Compound	Symmetry	Case	Method	Remark	Result
GeSiO4	Cmmm	-	HSE06	-	calculated energy gap 5.09 eV
LiSbSe₂	No. 166	-	PBEsol	-	min. optical phonon freq. at Γ (imag. as negative) 60.32 cm⁻¹
NiAs-type PtSn	P63/mmc	-	r²SCAN	without LO-TO splitting	maximum zone-center phonon frequency (no LO-TO splitting) 187 cm⁻¹
AgAuSe	No. 47	at 15 GPa	LDA (VWN)	-	average DOS within approximately ±0.2 eV of the Fermi level 0.270 states/eV per atom